DFT results

compound, symmetry, theory, colour CIELAB (L*), colour CIELAB (a*), colour CIELAB (b*), colour CIELAB (C*)
Cu8ZrSc3, P3m1, r2SCAN meta-GGA, 79, -3, 5, 6